Computed values

Compound, Symmetry, Theory, Result
orthorhombic Fe₂AsP, Pmc2₁, r²SCAN, largest spin moment within a sphere 1.63 μB; mean spin splitting in the top 1 eV of filled states 0.018 eV; mean spin splitting in the bottom 1 eV of empty states 0.026 eV; best other order less best altermagnet 39 meV per magnetic atom
monoclinic SrCa₃Sn₄O₁₂, Pm, r²SCAN, "electrons per atom (filled shells, Sn 5s) 0.6; band centre from the valence band top (filled shells, Sn 5s) -6.28 eV; electrons per atom (filled shells, Sn 5p) 0.9; band centre from the valence band top (filled shells, Sn 5p) -3.43 eV; electrons per atom (filled shells, O 2p) 5.2; band centre from the valence band top (filled shells, O 2p) -1.56 eV"
orthorhombic Mg₃Ga₆Al, Immm, r²SCAN, interband ε2 (0.5 eV) 124; interband ε2 (0.75 eV) 115; interband ε2 (1 eV) 85; interband ε2 (1.25 eV) 55; interband ε2 (1.5 eV) 50; interband ε2 (2 eV) 34
cubic Sr₃Co₄Ge₄, I4̄3m, r²SCAN, shear modulus 48.4 GPa; Young's modulus 119 GPa; Poisson ratio 0.23; density 6.22 g/cm³; hydrostatic bulk modulus 72.9 GPa; universal anisotropy index 0.15
trigonal CeUVO₆, P3̄1c, r²SCAN+U, "electrons per atom (filled shells, U 5f) 2.4; band centre from the valence band top (filled shells, U 5f) -4.07 eV; electrons per atom (filled shells, V 3d) 3.1; band centre from the valence band top (filled shells, V 3d) -3.04 eV; electrons per atom (filled shells, O 2p) 4.7; band centre from the valence band top (filled shells, O 2p) -4.48 eV"
NaPuMoO4(SeO4), I-4, r²SCAN, magnetisation 0.37 T
tetragonal SrIrGa₆, P4/mmm, r²SCAN, states at Fermi level with spin-orbit coupling 0.34 per eV per atom
orthorhombic CsAgPuSe₃, Cmcm, r²SCAN+rVV10, "band centre from the valence band top (filled shells, Pu 5f) -1.39 eV; electrons per atom (filled shells, Se 4p) 4.6; band centre from the valence band top (filled shells, Se 4p) -2.09 eV"
tetragonal Sc₂FeGa, P4/mmm, r²SCAN, states at the Fermi level 0.72 per eV per atom
tetragonal La₅AuGa₄Al₁₅, I4mm, r²SCAN, colour CIELAB (L*) 81; colour CIELAB (a*) 2; colour CIELAB (b*) 1; colour CIELAB (C*) 3
triclinic RbCe₂Br₈, P1̄, r²SCAN+U, mean Bader charge (Rb) 0.90 e; mean Bader charge (Ce) 2.07 e; mean Bader charge (Br) -0.63 e
thoreaulite (SnTa₂O₆), -, r²SCAN, field gradient Vzz (Sn) -20.6 ×10²¹ V/m²; field gradient's asymmetry (Sn) 0.25; field gradient Vzz (Ta) 10.6 ×10²¹ V/m²; field gradient's asymmetry (Ta) 0.41; quadrupole coupling size (Ta) 809 MHz; highest NQR line (Ta) 170 MHz